Calculated properties

HSE06 on r²SCAN geometries gives a Ga atom (with a share of the trapped electrons; neighbours O at 1.88, 1.91 and 1.93 Å; nearest metal Zn at 2.51 Å; 1.46 Å from the defect) at an O vacancy (charge 0; the missing O was bonded to 1 In, 1 Ga and 1 Zn; nearest metals Ga at 1.5 Å, Zn at 1.7 Å, In at 2.3 Å, Zn at 3.0 Å and Zn at 3.2 Å) in low-density non-crystalline InGaZnO4 (mass density 5.24 g/cm³) (remark: such values missed their lab check; a learned potential made the glass; the structure isn't a minimum in HSE06) a ⁷¹Ga C_Q of 21.4 MHz and an asymmetry parameter of the nuclear quadrupole interaction of 0.52.